- CaNiSiN in P4/nmm: r²SCAN real permittivity ε′ at 633 nm 4.6, Im(ε) at 633 nm 6.1
- monoclinic MnRb2Sc2Se6 in C2/m, No. 12: r²SCAN+rVV10 shifted to the HSE06 gap long-wavelength refractive index 2.94, high-frequency dielectric constant ε∞ 8.63, n(589 nm) 2.60, long-wavelength refractive-index anisotropy 0.609, Δn(589 nm) 0.028, E_onset (direct absorption, α = 1/μm) 0.78 eV
- tetragonal AuMn7N2 in P4/mmm, No. 123: r²SCAN net magnetization 1.7 Bohr magnetons per atom
- Fe10OF19 in Amm2: r²SCAN+U B/G 3.43, longitudinal wave velocity 6.06 km/s, S-wave velocity VS 2.78 km/s, mean sound velocity vm 3.13 km/s, TD 406 K, κL,min 1.2 W/(m·K)
- trigonal Cl6KMgSc in P-31c, No. 163: r²SCAN+rVV10 shifted to the HSE06 gap refractive index perpendicular to the c axis at 589 nm 1.71, index of refraction for c-polarized light (589 nm) 1.69
- tetragonal CaSn4Te5 in I4/mmm, No. 139: r²SCAN+rVV10 shifted to the HSE06 gap long-wavelength refractive index 5.76, high-frequency dielectric constant ε∞ 33.2, n(589 nm) 3.42, long-wavelength refractive-index anisotropy 0.961, Δn(589 nm) 2.070, E_onset (direct absorption, α = 1/μm) 0.62 eV
- monoclinic CoNaO6WY in P2_1, No. 4: r²SCAN+U E_above_hull 1 meV atom⁻¹, volumetric mass density 6.50 g/cm3
- tetragonal Pd5Sb2Sr2 in P4/mmm, No. 123: r²SCAN Sr 4d projected DOS at the Fermi level (states/eV per Sr atom) 0.30, Pd 4d projected DOS at the Fermi level (states/eV per Pd atom) 0.21, Sb 5s projected DOS at the Fermi level (states/eV per Sb atom) 0.060, Sb 5p projected DOS at the Fermi level (states/eV per Sb atom) 0.47
- monoclinic AlMnTe4 in P2/m, No. 10: r²SCAN+rVV10 density of states at the Fermi level 0.44 per eV per atom
- BaCuBi2 in Cmcm: r²SCAN+rVV10 imaginary part of the interband dielectric function at 0.5 eV 30, imaginary part of the interband dielectric function at 0.75 eV 14, imaginary part of the interband dielectric function at 1 eV 13, imaginary part of the interband dielectric function at 1.25 eV 13, imaginary part of the interband dielectric function at 1.5 eV 11, imaginary part of the interband dielectric function at 2 eV 11
- rhombohedral K4Np3S8Sc in R-3m, No. 166: r²SCAN+rVV10 mh (∥ ab) 0.84 m₀, hole mass parallel to the c-axis 16 m₀
- tetragonal Ba2F8Th in I4/mmm, No. 139: r²SCAN splitting of the top two valence bands 0.12 eV
- triclinic BrClPdTe in P-1, No. 2: r²SCAN+rVV10 Te–Cl nearest-neighbor distance 2.48 Å, Pd–Br nearest-neighbor distance 2.57 Å
- monoclinic Pu2Rb3S6Th in C2/m, No. 12: r²SCAN+rVV10 calculated VBM–CBM gap 0.0 eV
- triclinic Cd2Mn2O7 in P-1, No. 2: r²SCAN+U atomic volume 12 Å^3/atom
- triclinic Cl6MnPbTl in P1, No. 1: r²SCAN+U+rVV10 E_above_hull 61 meV atom⁻¹, volumetric mass density 4.94 g/cm3, ΔEf with SOC -1.221 eV atom⁻¹
- triclinic Al2B28La in P1, No. 1: r²SCAN E_above_hull 15 meV atom⁻¹, cohesive energy 6.10 eV atom⁻¹, volumetric mass density 3.25 g/cm3
- trigonal F2O6P2Pt in P-3, No. 147: r²SCAN+rVV10 electric field gradient Vzz at F 17.3 ×10²¹ V/m², asymmetry parameter η of the F EFG tensor 0.00
- Cu2Sb2Se5 in C2/m: r²SCAN+rVV10 CIE L* 70, a* value -4, CIE 1976 b* coordinate -2, CIELAB chroma C* 4
- orthorhombic BaF8HgPb2 in Pmmm, No. 47: r²SCAN Hg–F nearest-neighbor distance 2.38 Å, Pb–F nearest-neighbor distance 2.49 Å, Ba–F nearest-neighbor distance 2.61 Å
- YH3 in P63cm: r²SCAN 4d orbital population per Y atom (occupied states) 1.9, occupied Y 4d band center relative to the valence band maximum -3.71 eV, 1s orbital population per H atom (occupied states) 1.2, occupied H 1s band center relative to the valence band maximum -4.00 eV
- monoclinic Li5O6Ru in C2/m, No. 12: r²SCAN ħω_p 1.09 eV, vF,rms 1.14 ×10⁵ m/s, electrical resistivity times electron MFP 52.2 ×10⁻¹⁶ Ω m², ħω_p,min 0.99 eV, maximum Drude plasma frequency 1.14 eV, figure of merit ρλ along the optimal transport axis 48.8 ×10⁻¹⁶ Ω m²
- monoclinic CuPuRbSeTe2 in P2_1/m, No. 11: r²SCAN+rVV10 calculated Eg (with SOC) 0.00 eV
- tetragonal CoGaLa2Sn in P4/mmm, No. 123: r²SCAN interband ε2 averaged over 800–2500 nm 40